YCu2Ge2 (I4/mmm) by r2SCAN -> reflectance (450 nm) 49 %, reflectance (550 nm) 47 %, reflectance (633 nm) 50 %, reflectance (650 nm) 51 %
TiV5W6 (Immm) by r2SCAN -> reflectance (450 nm) 54 %, reflectance (550 nm) 56 %, reflectance (633 nm) 56 %, reflectance (650 nm) 56 %
LaZrIr2Zn (I-4m2) by r2SCAN -> reflectance (450 nm) 50 %, reflectance (550 nm) 50 %, reflectance (633 nm) 53 %, reflectance (650 nm) 52 %
Li13Si4 (Pbam) by r2SCAN -> reflectance (450 nm) 42 %, reflectance (550 nm) 43 %, reflectance (633 nm) 37 %, reflectance (650 nm) 37 %
YScCuAg (P4mm) by r2SCAN -> reflectance (450 nm) 33 %, reflectance (550 nm) 46 %, reflectance (633 nm) 49 %, reflectance (650 nm) 51 %
Hf2VCo3 (R-3m) by r2SCAN -> reflectance (450 nm) 61 %, reflectance (550 nm) 60 %, reflectance (633 nm) 56 %, reflectance (650 nm) 57 %
ScPdSn2 (I4/mmm) by r2SCAN -> reflectance (450 nm) 59 %, reflectance (550 nm) 64 %, reflectance (633 nm) 69 %, reflectance (650 nm) 69 %
Ca2Ag3GaSn4 (P-4m2) by r2SCAN -> reflectance (450 nm) 55 %, reflectance (550 nm) 57 %, reflectance (633 nm) 55 %, reflectance (650 nm) 55 %
Y3PtCu3 (Imm2) by r2SCAN -> reflectance (450 nm) 45 %, reflectance (550 nm) 51 %, reflectance (633 nm) 65 %, reflectance (650 nm) 66 %
YCu12 (I4/mmm) by r2SCAN -> reflectance (450 nm) 57 %, reflectance (550 nm) 60 %, reflectance (633 nm) 68 %, reflectance (650 nm) 71 %
Ir2CuB (Cmcm) by r2SCAN -> reflectance (450 nm) 52 %, reflectance (550 nm) 51 %, reflectance (633 nm) 52 %, reflectance (650 nm) 52 %
Hf4WIn3 (P4/mmm) by r2SCAN -> reflectance (450 nm) 51 %, reflectance (550 nm) 54 %, reflectance (633 nm) 58 %, reflectance (650 nm) 58 %
Na2TlIn6 (R-3m) by r2SCAN -> reflectance (450 nm) 75 %, reflectance (550 nm) 76 %, reflectance (633 nm) 80 %, reflectance (650 nm) 80 %
BaAu6Si2 (P4/mmm) by r2SCAN -> reflectance (450 nm) 62 %, reflectance (550 nm) 58 %, reflectance (633 nm) 57 %, reflectance (650 nm) 58 %
Hf2Ga3 (P4/m) by r2SCAN -> reflectance (450 nm) 54 %, reflectance (550 nm) 52 %, reflectance (633 nm) 52 %, reflectance (650 nm) 52 %
CaCu2Si2 (P4/nmm) by r2SCAN -> reflectance (450 nm) 38 %, reflectance (550 nm) 50 %, reflectance (633 nm) 56 %, reflectance (650 nm) 59 %
Rh3ZnIn2 (P4/mmm) by r2SCAN -> reflectance (450 nm) 50 %, reflectance (550 nm) 53 %, reflectance (633 nm) 54 %, reflectance (650 nm) 54 %
TbRh3B (Pm-3m) by r2SCAN -> reflectance (450 nm) 63 %, reflectance (550 nm) 53 %, reflectance (633 nm) 54 %, reflectance (650 nm) 54 %
La4PtAgAu2 (R-3m) by r2SCAN -> reflectance (450 nm) 40 %, reflectance (550 nm) 58 %, reflectance (633 nm) 57 %, reflectance (650 nm) 57 %
BaNi2P4 (I4/mmm) by r2SCAN -> reflectance (450 nm) 37 %, reflectance (550 nm) 41 %, reflectance (633 nm) 41 %, reflectance (650 nm) 41 %
La6ZnSe5 (C2/m) by r²SCAN+rVV10 -> reflectance (450 nm) 18 %, reflectance (550 nm) 25 %, reflectance (633 nm) 41 %, reflectance (650 nm) 43 %
ScMg2In (Amm2) by r2SCAN -> reflectance (450 nm) 51 %, reflectance (550 nm) 57 %, reflectance (633 nm) 61 %, reflectance (650 nm) 62 %
MgCuGa (Imma) by r2SCAN -> reflectance (450 nm) 70 %, reflectance (550 nm) 73 %, reflectance (633 nm) 75 %, reflectance (650 nm) 75 %
Mg2Pt3Zn2 (C2/m) by r2SCAN -> reflectance (450 nm) 58 %, reflectance (550 nm) 63 %, reflectance (633 nm) 66 %, reflectance (650 nm) 66 %
Sr3Cu2Zn4 (P-6m2) by r2SCAN -> reflectance (450 nm) 63 %, reflectance (550 nm) 66 %, reflectance (633 nm) 68 %, reflectance (650 nm) 69 %
AlTa7N8 (Fm-3m) by r2SCAN -> reflectance (450 nm) 74 %, reflectance (550 nm) 81 %, reflectance (633 nm) 84 %, reflectance (650 nm) 84 %
Y2Rh3Zn (R-3m) by r2SCAN -> reflectance (450 nm) 61 %, reflectance (550 nm) 58 %, reflectance (633 nm) 55 %, reflectance (650 nm) 55 %
MgPd3 (P63/mmc) by r2SCAN -> reflectance (450 nm) 57 %, reflectance (550 nm) 58 %, reflectance (633 nm) 58 %, reflectance (650 nm) 58 %
La6Se5S (C2/m) by r²SCAN+rVV10 -> reflectance (450 nm) 19 %, reflectance (550 nm) 20 %, reflectance (633 nm) 43 %, reflectance (650 nm) 51 %
Y4AsTe2Se (P2/m) by r²SCAN+rVV10 -> reflectance (450 nm) 21 %, reflectance (550 nm) 22 %, reflectance (633 nm) 29 %, reflectance (650 nm) 34 %
Ta6Cu8Be15 (Fm-3m) by r2SCAN -> reflectance (450 nm) 51 %, reflectance (550 nm) 57 %, reflectance (633 nm) 58 %, reflectance (650 nm) 59 %
antiperovskite Mn3RhN (Pm-3m) by r2SCAN -> reflectance (450 nm) 51 %, reflectance (550 nm) 53 %, reflectance (633 nm) 52 %, reflectance (650 nm) 52 %